Computed values

[r²SCAN] a-InGaZnO (In:Ga:Zn = 3:2:1), In atom (with a share of the trapped electrons; neighbours O at 2.08, 2.28, 2.34 and 2.40 Å; nearest metal Ga at 2.79 Å; 4.92 Å from the defect) at interstitial H (charge -1; as a hydroxyl; nearest metals Ga at 2.3 Å, Ga at 2.6 Å, Zn at 2.6 Å, Ga at 2.7 Å and In at 2.9 Å) (remark: a learned potential made the glass; it may ionize in a larger cell; metals trap two of the electrons, and in HSE06 such forms are almost never as stable as charge +1): excess s-electron population in the atomic sphere over that of the same atom in the absence of the defect = 0.19
[one-shot HSE06 on r2SCAN+rVV10 orbitals and geometries] unsupported 6-cation-layer (100) slab cleaved from ferroelectric o-ZrO2 (Pca21), polar axis c, 1×2 cell, bare, doped with 1 Al for Zr and 1 F for O per 51 Å² cell, dopants in the middle layers (remark: not checked against measurements; the doped film is only metastable): ΔE_sol per Al dopant, α-Al2O3 + HF → m-ZrO2 + H2O = -0.018 eV per Al
[r2SCAN+rVV10] monoclinic-phase HfO2 (P21/c) with 3.12% of anion sites occupied by N and 3.12% by H, stress-free, Hf32O60N2H2 cell: ECN of H = 2.8, mean bond distance of H to its bonded neighbours = 2.127 Å
[r²SCAN] surface formed when 6.3 Cl atoms per nm² are added to clean Ge(100) with p(2×2) dimer buckling, recoil ejection of GeCl from the surface, kick along the outward normal to the group GeCl as a whole, which has 3 Ge-Ge bonds to the surface and whose Ge lies 2.03 Å below the highest atom, 1.28 nm² cell at 0 K (remark: this method missed its lab check on differences between elements' cohesive energies): energy required to fully detach neutral GeCl without re-optimisation of either fragment = 4.82 eV
[RPBE on rescaled r2SCAN geometries] tantalum monophosphide (TaP) (I41md), self-supporting film (orientation (001), thickness 1.14 nm), 8 atomic layers, unlike faces with the top one Ta-terminated, with 9 N atoms/nm² adsorbed in an ordered layer on the top face, 300 K, current along the more conductive in-plane <100> axis (remark: not checked against measurements): ballistic conductance normalised to width = 5.84 G₀/nm, ballistic conductance per unit cross-sectional area = 0.394 ×10¹⁵ S/m², ballistic conductance per unit area relative to bulk = 7.81, electrical conductivity normalized to the bulk value for the same constant relaxation time = 6.11
[r2SCAN+rVV10] bare Ir(111) surface, gain peak (mostly the antisymmetric deformation of CH3 bonded to Ir) in the infrared difference spectrum (after less before, reacting groups only, field normal to the surface, 20 cm-1 line width) of the step Pt(MeCp)Me3 → Pt(MeCp)Me2* + Me*, 1.0 nm² cell (remark: not checked against measurements; other bonds also changed, which the equation doesn't show; the product may have lower forms): IR intensity gain per cell, expressed as a single line of equal peak height = 1.1 km/mol
[DD-r2SCAN] diamond cubic elemental silicon (Fd-3m), substitutional boron atom next to a substitutional gold atom, net spin 1 μB at charge +1 and 2 μB at charge 0 (remark: the spin is unsure; such barriers missed their lab check, and real ones can be far lower): Marcus-theory energy barrier to electron capture, initial charge +1 = 2.19 eV, Marcus hole-capture barrier, q = 0 = 0.09 eV
[HSE06+D3(BJ)//r2SCAN+rVV10] supported Mn_6 cluster on a single layer of MoSe2, lowest form found, unreacted with the surface (remark: the same calculation in r2SCAN+rVV10 missed its lab check; rests on an intact structure that is metastable against reacting with the surface; the program warned about an electronic state; its magnetic state differs between methods): fragmentation energy into adsorbed clusters of 4 and 2 atoms = 1.23 eV
[r2SCAN molecular dynamics] hydroxylated α-Al2O3(0001), with 15.3 bridging OH per nm², one impact of a neutral 50 eV Ar atom, incident along the normal, on a line that passes 1.44 Å from H 0.8 Å above the top and 0.95 Å from O at the top, slab at 0 K, at the moment of the greatest force on the projectile (remark: the total energy wasn't well conserved; one trajectory, not a mean): kinetic energy (KE) of the impinging particle = 32.80 eV
[RPBE//rev-vdW-DF2] the reaction Ti(CH2)(CH3)* → Ti(CH3)* + CH2* on Si/Ti-terminated C54-TiSi2(131) (axes a < b < c) (remark: this method puts whole depositions too far uphill): reaction energy with each species adsorbed separately = 0.41 eV
[r²SCAN] Al3Ni2 (P-3m1), isolated [2-1-10] wire in vacuum, 1.08 nm in diameter,, 27 atoms per repeat, as Al16Ni11, 300 K, current along the wire (remark: not checked against measurements): conductance in the ballistic limit (Fermi energy shifted by -0.2 eV) = 6.52 G₀, conductance in the ballistic limit (Fermi energy shifted by -0.1 eV) = 5.84 G₀, conductance in the ballistic limit (Fermi energy shifted by +0.1 eV) = 6.44 G₀, conductance in the ballistic limit (Fermi energy shifted by +0.2 eV) = 5.46 G₀
[harmonic transition-state theory on rev-vdW-DF2] dissociation of adsorbed Mo(NH3)I3 into adsorbed Mo(NH2)I3 and H on Mo/N-terminated β-Mo2N(001) (remark: this method missed its lab check on barriers; the program warned about an electronic state; close to its periodic image, so may depend on the cell's size; only an estimate, as no saddle converged): log10 of the reverse rate coefficient in s⁻¹ per surface site at 300 °C, for unit coverages of the reacting species = -3.9
[r2SCAN ΔSCF on r2SCAN+rVV10 geometries] OH-terminated α-cristobalite SiO2(101) bearing 4.9 single Si–OH groups per square nanometer, O atom (in C4H13N2O3Si; bonded to H and O; accepting an H bond from O, donating an H bond to O) of the adsorbed product of the step O-SiH(NMe2)2* + O3 → O-SiH(NMe2)(NMeCH2-OOOH)* (earlier: SiH(NMe2)3 binds at O-H and loses NMe2 as HNMe2), coverage 0.61 per nm² (remark: its lab check passed, but had no case like this; the product may have lower forms; less sure, as electrons probably drifted into a level that the hole pulls down): EB(O 1s) (adsorbate-free surface E_vac = 0, calibrated to one experimental line) = 539.39 eV, ΔEB(O 1s) relative to the substrate line = 1.42 eV, final-state relaxation term in BE(O 1s) − BE(substrate O 1s) = -0.36 eV
[binary-encounter-Bethe (BEB) theory on G0W0 levels//ωB97X-D3(BJ)] gaseous TiCl4(PH3), name: tetrachloro(phosphine)titanium (remark: not checked against measurements): maximum total electron ionization cross section σ_max = 22.2 Å², electron impact energy at maximum σ_ion = 68 eV
[HSE06 ΔSCF on r2SCAN+rVV10 geometries] hydroxylated hexagonal La2O3(0001), with 10.0 OH per nm², C atom (bonded to 3 F and C; one of 2 alike) of intact adsorbed hexafluoroacetylacetone (enol), coverage 0.83 per nm² (remark: its lab check passed, but had no case like this; one of several forms of this termination; the surface is metastable, as it has a lower form; a bond of the surface opens; a little less sure, as it converged slowly): EB(C 1s) (adsorbate-free surface E_vac = 0, calibrated to one experimental line) = 295.98 eV
[HSE06 ΔSCF on r2SCAN geometries] baddeleyite-type hafnium(IV) oxide, interstitial copper next to aluminum incorporated on the hafnium sublattice, charge +2, atom: Al with 6 O at 1.84 to 2.19 Å and 1 Cu at 2.52 Å, part of the defect (remark: such values missed their lab check, which had only other elements): Al 2p XPS chemical shift vs. Al on the Hf site (q = -1) = 0.67 eV
[r²SCAN] antiferroelectric lead(II) zirconate, chromium incorporated on the lead sublattice, on the 4g site with 4 O neighbours at a mean 2.50 Å: dNN(Cr–O) at q = +4 = 1.65 Å, displacement of Cr from the lattice site in charge state +4 = 0.77 Å, dNN(Cr–O) at q = +3 = 1.55 Å, displacement of Cr from the lattice site in charge state +3 = 0.96 Å, dNN(Cr–O) at q = +1 = 1.88 Å, displacement of Cr from the lattice site in charge state +1 = 1.13 Å
[PBEsol on HSE06 geometries] ZrSiO4 (I41/amd), Al on Si's site next to interstitial H, charge -1, spin 1/2, about C1 symmetry, nucleus: Zr with 8 O at 2.17 to 2.34 Å and 1 H at 2.49 Å, with the most spin (remark: not checked against measurements; this charge is never the stable one): quadrupolar coupling constant of ⁹¹Zr = -42.8 MHz
[HSE06] wurtzite aluminium nitride (P63mc), sulfur incorporated on the nitrogen sublattice next to beryllium incorporated on the aluminum sublattice, charge +1, spin 1/2, about Cs symmetry, nucleus: N with 4 Al at 1.89 Å, 2.89 Å from the atom with the most spin: nitrogen-14 hyperfine interaction tensor eigenvalue closest to zero = 0.49 MHz, intermediate-magnitude principal value of the ¹⁴N hyperfine tensor = 0.53 MHz, largest-magnitude principal value of the ¹⁴N hyperfine tensor = 7.18 MHz, part of the ¹⁴N hyperfine constant a_iso due to core-electron spin polarization = -2.06 MHz
[HISS] 4H-carborundum, vacancy on the carbon sublattice next to phosphorus incorporated on the silicon sublattice, on the quasi-cubic site of C and the quasi-cubic site of Si, net spin 1 μB at charge +2 and 0 μB at charge +1, in a metastable form at charge +1 (remark: such values missed their lab check): reorganisation energy λ for q = +2, starting at the q = +1 equilibrium geometry = 0.50 eV, Huang–Rhys factor in charge state +2, starting from the geometry of charge state +1 = 9.3, effective mode energy in charge state +2, one-dimensional +2/+1 configuration coordinate = 47 meV, reorganisation energy λ for q = +1, starting at the q = +2 equilibrium geometry = 0.48 eV, Huang–Rhys factor in charge state +1, starting from the geometry of charge state +2 = 8.9, effective mode energy in charge state +1, one-dimensional +2/+1 configuration coordinate = 48 meV
[rev-vdW-DF2] Si0.5Ge0.5(100), with OH on each dimer's Si and H on its Ge, on alternate sides of the row, band of the bend of GeH bonded to Ge and two Si (2 modes per cell) at the reacting site after the step O-H* + Hf(NMe2)4 → O-Hf(NMe2)3* + HNMe2, 1.2 nm² cell (remark: not checked against measurements; one random arrangement of the alloy; the product may have lower forms): IR intensity per cell from the dynamic dipole normal to the surface = 1.0 km/mol
[r²SCAN] amorphous gallium-zinc oxide (1:1 Ga:Zn), O atom (bonded to 3 Ga; 3.37 Å from the defect) at an O vacancy (charge +2; the missing O was bonded to 2 Ga and 1 Zn; nearest metals Ga at 3.0 Å, Zn at 3.0 Å, Ga at 3.0 Å, Ga at 3.0 Å and Ga at 3.7 Å) (remark: not checked against measurements; a learned potential made the glass; includes a lasting rearrangement of the glass; without the cell's charged background, about 0.2 eV higher per unit of positive charge; with the core hole its sign may differ): ΔEB(O 1s, initial state) with respect to the pristine-film O average = 0.55 eV, initial-state contribution to the O 1s binding energy shift, referenced to the same atom with no defect present = 0.19 eV
[B3LYP-D4/C-PCM] aqueous cleavage of the Si-O bond of Si(CH3)2-O in the ring Si(CH3)2O(SiH2O)2 (a cluster model of a low-k organosilicate) by HF with H3O⁺, 3 further explicit waters, etchant at 1 mol/L, its parts already together, direct path with no adduct (remark: this method missed its lab check): Gibbs free energy increase at 25 °C between the two points that define the ωB97M-V barrier = 95.1 kJ mol⁻¹
[r2SCAN+rVV10] non-crystalline Si2N2O with functional groups at areal densities of 1.7 nm⁻² (NH2), 3.4 nm⁻² (OH) and 3.4 nm⁻² (NH), etch step (*NH)2(*O)Si(OH) + H2O(g) → (*NH)(*O)Si(OH)2 + *NH2 (H2O breaking the Si-N back bond, with a neighbouring group of the surface as the proton's relay), at the Si that starts bonded to O at 1.62, O at 1.66, N at 1.70 and N at 1.73 Å, whose 1.73 Å bond breaks, 1.18 nm² cell (remark: its edge-sharing tetrahedra may be unusually reactive; one patch of a glass that a learned potential made; one site of one small amorphous model; the surface is metastable, as it has a lower form): newly formed Si–O bond distance in the product state = 1.63 Å, newly formed O–H bond distance in the product state = 0.97 Å, newly formed N–H bond distance in the product state = 1.01 Å